Simulation summary

- TlAsS2 [P21/c]: r2SCAN+rVV10 nearest neighbours (As–S) 2.18 Å, nearest neighbours (Tl–S) 2.94 Å
- InTi$_{3}$N [Cmcm, No. 63]: DFT-r2SCAN nearest neighbours (Ti–N) 2.05 Å, nearest neighbours (Ti–In) 2.83 Å
- Rh$_{6}$Mg$_{2}$C [Fm$\bar{3}$m, No. 225]: DFT-r2SCAN nearest neighbours (Rh–C) 2.02 Å, nearest neighbours (Mg–Rh) 2.78 Å
- IrCaB [Cmce, No. 64]: DFT-r2SCAN nearest neighbours (Ir–B) 2.03 Å, nearest neighbours (Ca–B) 3.03 Å
- Er2Cr2C3 [C2/m]: DFT-r2SCAN nearest neighbours (Cr–C) 1.88 Å, nearest neighbours (Er–C) 2.42 Å
- TcLa$_{3}$O$_{7}$ [Cmcm, No. 63]: DFT-r2SCAN nearest neighbours (Tc–O) 1.95 Å, nearest neighbours (La–O) 2.32 Å
- AgPt [P$\bar{6}$m2, No. 187]: DFT-r2SCAN nearest neighbours (Ag–Ag) 2.78 Å, nearest neighbours (Pt–Pt) 2.78 Å
- GaNi$_{2}$La [R$\bar{3}$m, No. 166]: DFT-r2SCAN nearest neighbours (Ni–Ga) 2.44 Å, nearest neighbours (La–Ni) 2.83 Å
- MgSrBaSb$_{2}$ [Cmc2$_{1}$, No. 36]: r2SCAN+rVV10 nearest neighbours (Mg–Sb) 2.87 Å, nearest neighbours (Sr–Sb) 3.27 Å, nearest neighbours (Ba–Sb) 3.50 Å
- GaPtCu$_{2}$ [P4/mmm, No. 123]: DFT-r2SCAN nearest neighbours (Cu–Cu) 2.62 Å, nearest neighbours (Pt–Ga) 2.62 Å
- TiBiS$_{2}$ [P2/c, No. 13]: DFT-r2SCAN nearest neighbours (Ti–S) 2.44 Å, nearest neighbours (Bi–S) 2.86 Å
- CuCs$_{2}$F$_{4}$ [Cmce, No. 64]: r2SCAN+U nearest neighbours (Cu–F) 1.91 Å, nearest neighbours (Cs–F) 3.01 Å
- NpAgBr$_{6}$ [C2/m, No. 12]: r2SCAN+rVV10 nearest neighbours (Ag–Br) 2.65 Å, nearest neighbours (Np–Br) 2.68 Å
- Ru$_{2}$CaC$_{2}$ [I4/mmm, No. 139]: DFT-r2SCAN nearest neighbours (Ru–C) 2.05 Å, nearest neighbours (Ca–Ru) 3.12 Å
- Ni$_{15}$MgGe$_{4}$ [P4/mmm, No. 123]: DFT-r2SCAN nearest neighbours (Ni–Ge) 2.47 Å, nearest neighbours (Ni–Ni) 2.48 Å, nearest neighbours (Mg–Ni) 2.51 Å
- Zn$_{6}$Ti$_{2}$Sc [P6/mmm, No. 191]: DFT-r2SCAN nearest neighbours (Zn–Zn) 2.41 Å, nearest neighbours (Ti–Zn) 2.87 Å, nearest neighbours (Sc–Zn) 2.90 Å
- Zr3TaFe8 [R3m]: DFT-r2SCAN nearest neighbours (Fe–Fe) 2.46 Å, nearest neighbours (Zr–Fe) 2.87 Å, nearest neighbours (Ta–Fe) 2.89 Å
- Ni$_{9}$CoMn$_{2}$ [P4/mmm, No. 123]: DFT-r2SCAN nearest neighbours (Co–Ni) 2.45 Å, nearest neighbours (Ni–Ni) 2.45 Å, nearest neighbours (Mn–Ni) 2.50 Å
- Na2ScMoO4 [P2/m, monoclinic]: r2SCAN+U nearest neighbours (Sc–O) 2.13 Å, nearest neighbours (Mo–O) 2.16 Å, nearest neighbours (Na–O) 2.39 Å
- La$_{2}$CaN [R$\bar{3}$m, No. 166]: r2SCAN+rVV10 nearest neighbours (La–N) 2.59 Å, nearest neighbours (Ca–Ca) 3.78 Å
- SnRhLa$_{3}$ [Amm2, No. 38]: DFT-r2SCAN nearest neighbours (Rh–Rh) 2.63 Å, nearest neighbours (La–Rh) 2.66 Å, nearest neighbours (La–Sn) 3.28 Å
- ZnCo$_{4}$Ti$_{3}$ [R$\bar{3}$m, No. 166]: DFT-r2SCAN nearest neighbours (Ti–Co) 2.48 Å, nearest neighbours (Co–Zn) 2.57 Å
- MoLa$_{2}$O$_{6}$ [P2$_{1}$/c, No. 14]: DFT-r2SCAN nearest neighbours (Mo–O) 1.90 Å, nearest neighbours (La–O) 2.39 Å
- SnAu$_{4}$Ba [C2/m, No. 12]: DFT-r2SCAN nearest neighbours (Au–Au) 2.75 Å, nearest neighbours (Au–Sn) 2.78 Å, nearest neighbours (Ba–Au) 3.39 Å
- Hf$_{2}$TeS$_{6}$ [C2/m, No. 12]: r2SCAN+rVV10 nearest neighbours (Hf–S) 2.54 Å, nearest neighbours (Te–S) 2.64 Å
- Ni$_{7}$Y$_{3}$Ge$_{4}$ [C2/m, No. 12]: DFT-r2SCAN nearest neighbours (Ni–Ge) 2.37 Å, nearest neighbours (Y–Ni) 2.83 Å
- RbP$_{11}$ [P2$_{1}$/m, No. 11]: r2SCAN+rVV10 nearest neighbours (P–P) 2.15 Å, nearest neighbours (Rb–P) 3.42 Å
- HgAg$_{2}$Cl$_{2}$F$_{2}$ [C2/m, No. 12]: DFT-r2SCAN nearest neighbours (Hg–F) 2.20 Å, nearest neighbours (Ag–F) 2.37 Å, nearest neighbours (Ag–Cl) 2.72 Å
- SnPd$_{3}$Sc [Cmcm, No. 63]: DFT-r2SCAN nearest neighbours (Pd–Sn) 2.72 Å, nearest neighbours (Sc–Pd) 2.73 Å
- PaMnFeP2 [I-4m2]: DFT-r2SCAN nearest neighbours (Fe–P) 2.21 Å, nearest neighbours (Mn–P) 2.21 Å, nearest neighbours (Pa–P) 3.02 Å
- VTl$_{2}$Se$_{2}$F [P2$_{1}$/m, No. 11]: DFT-r2SCAN nearest neighbours (Tl–F) 2.43 Å, nearest neighbours (V–Se) 2.50 Å
- ZnYSbO [P4/nmm, No. 129]: DFT-r2SCAN nearest neighbours (Y–O) 2.28 Å, nearest neighbours (Zn–Sb) 2.70 Å